Computed values

When GdSb$_{2}$O$_{4}$I (P4/mmm, no. 123) is calculated with r2SCAN meta-GGA, the mean electron effective mass is 0.23 electron masses.
When WFe$_{5}$ (F-43m, no. 216) is calculated with r2SCAN meta-GGA, the interband ε2 (0.5 eV) is 85, the interband ε2 (0.75 eV) is 54, the interband ε2 (1 eV) is 47, the interband ε2 (1.25 eV) is 28, the interband ε2 (1.5 eV) is 33 and the interband ε2 (2 eV) is 31.
We ran r2SCAN meta-GGA on Ca$_{3}$MgZn$_{8}$ (R3m, no. 160) and found that its bulk modulus is 57 GPa.
When ordered TlI$_{0.8}$Cl$_{0.2}$ (I4, no. 79) is calculated with r2SCAN shifted to the HSE06 gap + spin-orbit coupling, the calculated onset above band gap is 0.02 eV, the onset of direct absorption at 10 per μm is 2.98 eV, the direct absorption at 589 nm is 0.00 per μm and the efficiency of an ideal solar cell 0.5 μm thick by direct absorption is 14.5 %.
When Ca2MgPtO6 (C2/m) is calculated with HSE06 hybrid DFT, the calculated least direct gap is 0.56 eV.
When CaSn$_{4}$Se$_{5}$ (Immm, no. 71) is calculated with r2SCAN+rVV10, the gap slope with pressure is -56.4 meV/GPa, the calculated gap slope with log volume is 3.10 eV, the calculated least direct gap slope with log volume is 2.60 eV and the hydrostatic bulk modulus is 54.9 GPa.
We ran r2SCAN+rVV10 on ordered Ba$_{2}$NI$_{0.5}$Br$_{0.5}$ (R-3m, no. 166) and found that its electron mass (in the ab plane) is 0.52 m_e and its electron mass (along c) is 0.73 m_e.
We ran r2SCAN meta-GGA on BaPuV2O8 (C2/m) and found that its site moments (Pu) is 3.49 μB.
When CoNi2Pt6 (Fmmm) is calculated with r2SCAN meta-GGA, the states at Fermi level with spin-orbit coupling is 0.81 per eV per atom and the cohesive energy with spin-orbit coupling is 5.08 eV/atom.
We ran r2SCAN meta-GGA on CaLaRu$_{2}$Ge$_{2}$ (P4mm, no. 99) (remark: metallic, and in good metals electrons carry most of the heat) and found that its bulk over shear modulus is 1.74, its longitudinal sound speed is 4.42 km/s, its transverse sound speed is 2.52 km/s, its mean sound speed is 2.80 km/s, its Debye temperature is 300 K and its minimum lattice thermal conductivity is 0.68 W/(m K).
When Ni$_{2}$PtTe$_{6}$ (C2/m, no. 12) is calculated with r2SCAN+rVV10, the unscreened plasma energy of free electrons is 4.11 eV, the least unscreened plasma energy over polarisations is 3.99 eV, the lowest plasmon is 18.54 eV, the plasmonic quality −ε1/ε2 at 633 nm is 0.44, the sunlight absorbed by an opaque piece is 35 % and the daylight through a 10 nm film is 22 %.
When ordered AuBSe$_{1.5}$S$_{0.5}$ (C2, no. 5) is calculated with r2SCAN meta-GGA, the mean Bader basin volume (Au) is 22.2 Å³, the mean Bader basin volume (B) is 6.5 Å³, the mean Bader basin volume (Se) is 22.5 Å³ and the mean Bader basin volume (S) is 20.2 Å³.